Computed values

With DFT-PBEsol, we obtain for NaAcPH (space group P4/nmm) a directionally averaged hole effective mass (harmonic mean) of 0.531 m0, a modulus of rigidity (Hill average) of 27.30 GPa, an E_Hill of 69.96 GPa, a second-order elastic constant C11 of 122.2 GPa and a second-order elastic constant C12 of 24.51 GPa.